Simulation summary

SevenNet-l3i5+D3(BJ) (machine-learned potential) run on Sr2Sc2O5 [C2/m], (110) surface, 7.7 Å film finished: surface energy γ = 1.26 J/m2
r2SCAN run on NbW2Mo8 [C2/m], (100) surface, 11.2 Å film finished: surface energy γ = 3.70 J/m2
r2SCAN run on barytocalcite BaCaC2O6, (010) surface plane, t_film = 5.2 Å finished: surface energy γ = 0.82 J/m2
vdW-DF3-opt1 run on NbIr2Cu [I4/mmm], (100) surface plane, t_film = 7.9 Å (remark: doubtful: it includes the strain energy of another functional's geometry) finished: surface energy γ = 3.02 J/m2